Ta4N5 in I4/m, As substituting for N (4-fold site), 1 in 20 by r²SCAN => average DOS within approximately ±0.4 eV of the Fermi level 0.257 states/eV per atom
L12 TiAl3 in Pm-3m, Pt substituting for Al, 1 in 24 by r²SCAN => average DOS within approximately ±0.4 eV of the Fermi level 0.459 states/eV per atom
hafnium zirconium tantalum nitride (Hf3Zr2TaN6) in P3m1, #156 by optB88-vdW => average DOS within approximately ±0.4 eV of the Fermi level 0.287 states/eV per atom
intermetallic PtPd3Ga4 in R3, #146, In-on-Ga substitution (next to 6 Ga, 6 Pd and 1 Pt), 1 in every 16 substituted by r²SCAN+SOC => average DOS within approximately ±0.4 eV of the Fermi level 0.253 states/eV per atom
ScHf2ZrN4 in P2/m, neutral Sc vacancy, 32-atom cell by HSEsol => average DOS within approximately ±0.4 eV of the Fermi level 0.209 states/eV per atom
CdI2-type TiTe2, Sn-on-Te substitution, 1 in every 18 substituted by HSE06+D3(BJ) => average DOS within approximately ±0.4 eV of the Fermi level 0.358 states/eV per atom
zirconium telluride (ZrTe) in P-6m2, #187 by r²SCAN+D3(BJ)-ATM => average DOS within approximately ±0.4 eV of the Fermi level 0.215 states/eV per atom
intermetallic TaZn7 in Fm-3m, #225, Hg-on-Zn substitution (next to 12 Zn), 1 in every 28 substituted by r²SCAN+SOC => average DOS within approximately ±0.4 eV of the Fermi level 0.301 states/eV per atom
yttrium iron cobalt boride (YFeCo3B) in P6/mmm, #191, O-on-B substitution, 1 in every 6 substituted by r²SCAN+rVV10 => average DOS within approximately ±0.4 eV of the Fermi level 0.676 states/eV per atom, spin polarisation in the vicinity of the Fermi level -44.95 %, net spin magnetization integrated over the cell 33.65 μB, largest local spin magnetic moment μ_spin 2.925 μB
intermetallic MnFe5Pt2Ni8 in P1, #1 by GGA-PBEsol => average DOS within approximately ±0.4 eV of the Fermi level 0.936 states/eV per atom, spin polarisation in the vicinity of the Fermi level -24.68 %, largest local spin magnetic moment μ_spin 3.068 μB, mixing enthalpy with respect to C2/m Fe3PtNi4 and C2/m Mn3PtNi4 -2.259 meV/atom
copper chromium telluride (CuCr2Te4) in I41/amd, #141, Bi-on-Cu substitution, 1 in every 4 substituted by v2-sregTM => average DOS within approximately ±0.4 eV of the Fermi level 0.303 states/eV per atom, spin polarisation in the vicinity of the Fermi level 36.90 %, net spin magnetization integrated over the cell 22.71 μB, largest local spin magnetic moment μ_spin 3.069 μB
intermetallic Mo2CrMn3 in R-3m, #166 by HSE => average DOS within approximately ±0.4 eV of the Fermi level 0.814 states/eV per atom